First-principles data

[r²SCAN+rVV10] MnFe3N4 in I-42m, Cu substituting for Mn, 1 in 4: substitution energy = 1.38 eV